- a-SiO2 surface, OH coverage 4.1 nm⁻², reaction O-H* + O-InMe2* → (O)2InMe* + CH4 (later ligand exchange; following O-H* + InMe3 → O-InMe2* + CH4; the grafted In is bonded to one O of the surface), A = 1.45 nm² per surface cell: HSE06-D3(BJ)//r²SCAN+rVV10 (remark: r2SCAN+rVV10 missed its lab check on barriers; one patch of a glass that a learned potential made) activation energy 1.14 eV, Ea,rev (from adsorbed products) 1.04 eV
- Si(100)-(2×1) with mixed OH/H termination, one OH and one H on every dimer, all OH on a common side of the row, etch step (*Si)2(*SiH)Si(OH) + HCl(g) → (*Si)2SiCl(OH) + *SiH2 (HCl breaking the Si-Si dimer bond), surface area of 1.18 nm² per cell: HSE06-D3(BJ)//r²SCAN+rVV10 (remark: r2SCAN+rVV10 missed its lab check on barriers) activation energy Ea, referenced to the adsorbed state 1.14 eV, ETS relative to the separated reactants 0.62 eV, activation energy of the reverse reaction 1.54 eV
- clean Si(001)-2×1, reaction SiH3Cl(g) → SiH2Cl* + H* (dissociative adsorption; SiH2Cl goes to the Ge atom and H to the Si atom) at neighbouring atoms of two dimers in one row (bare Si and bare Ge), 2.36 nm² cell: RPBE//r²SCAN+rVV10 (remark: r2SCAN+rVV10 missed its lab check on barriers; a state with two lone dangling bonds may have a lower, spin-polarized form) Ea (relative to the adsorbed state) 0.37 eV, TS energy vs. separated reactants 0.52 eV, activation energy of the reverse reaction 1.48 eV, overall kinetic barrier (largest cumulative energy climb between any state and a later one) 0.52 eV